{"formula": "fluorine at the Σ5 (210)[001] symmetric tilt grain boundary in fcc rhodium", "case": "solute coverage of one atom per 0.81 nm²", "xc": "RPBE", "remark": "the same calculation in r2SCAN missed its lab check", "energy change on moving the solute from a substitutional site in bulk Rh to the most stable segregation site [eV]": -1.18}